First-principles data

Ag7Al in Fm-3m by MS-PBEl (remark: doubtful) -> mean density of states in a window of roughly ±0.4 eV centred on EF 0.248 states/eV per atom
rhombohedral NbS2 in R-3m by r2SCAN meta-GGA -> mean density of states in a window of roughly ±0.4 eV centred on EF 0.512 states/eV per atom
MoN in P3m1, Si substituting for Mo, 1 in 18 by r2SCAN meta-GGA -> mean density of states in a window of roughly ±0.4 eV centred on EF 0.507 states/eV per atom
trigonal Sc3RuCoGa4 in P3, Al_{Ga} center (4-fold site), sublattice concentration 1/12 by DFT (PBEsol) -> mean density of states in a window of roughly ±0.4 eV centred on EF 0.556 states/eV per atom
Ti8N4O in P-4m2, P substituting for N (site 2 of 3), 1 in 8 by r2SCAN meta-GGA -> mean density of states in a window of roughly ±0.4 eV centred on EF 0.607 states/eV per atom
tetragonal Cu15In4 in P4/mmm, Pt_{Cu} center (site 2 of 6), 6.67% Pt-doped by HISS -> mean density of states in a window of roughly ±0.4 eV centred on EF 0.231 states/eV per atom
tetragonal TiTaNbRu3 in P4mm, neutral Ta_{Ti} center, 24-atom simulation cell by TM -> mean density of states in a window of roughly ±0.4 eV centred on EF 0.735 states/eV per atom
trigonal TiRuP in P31m, Te_{P} center (next to 6 Ru and 3 Ti), sublattice concentration 1/9 by DFT-LDA -> mean density of states in a window of roughly ±0.4 eV centred on EF 0.697 states/eV per atom
trigonal Al4N2PAs in P3m1, Si_{As} center, sublattice concentration 1/4 by DFT (PBEsol) -> mean density of states in a window of roughly ±0.4 eV centred on EF 0.098 states/eV per atom
tetragonal Ba2PdAu3Zn4 in P-4m2, neutral v_{Au} center (5-fold site), 30-atom simulation cell by DFT (PBEsol) -> mean density of states in a window of roughly ±0.4 eV centred on EF 0.442 states/eV per atom
hexagonal GdAgSi in P-62m, Hf_{Gd} center, sublattice concentration 1/9 by HSE06 hybrid DFT -> mean density of states in a window of roughly ±0.4 eV centred on EF 0.169 states/eV per atom, spin polarisation of the electronic states near the Fermi level 31.94 %, total spin magnetic moment of the cell 56.68 Bohr magnetons, maximum local spin moment 7.118 Bohr magnetons
orthorhombic InSb in Cmcm by r²SCAN+rVV10 -> mean density of states in a window of roughly ±0.4 eV centred on EF 0.376 states/eV per atom